Calculated properties

CHfNNb (space group No. 51) by r2SCAN → DOS near E_F (about ±0.2 eV) 0.285 states/eV per atom
iridium trioxide (space group No. 182) by r2SCAN → DOS near E_F (about ±0.2 eV) 0.628 states/eV per atom
S6SnTaZr (space group No. 156), on the lattice of ZrTaSnSe6 by rev-vdW-DF2 → DOS near E_F (about ±0.2 eV) 0.329 states/eV per atom
PSc2Se (space group No. 166) by PBEsol → DOS near E_F (about ±0.2 eV) 0.381 states/eV per atom, mean magnitude of the group velocity on the Fermi surface 5.749 10⁵ m/s, G_VRH 63.73 GPa, Young's modulus (Voigt–Reuss–Hill average) 156.5 GPa, elastic stiffness coefficient c11 178.0 GPa, elastic stiffness coefficient c12 47.98 GPa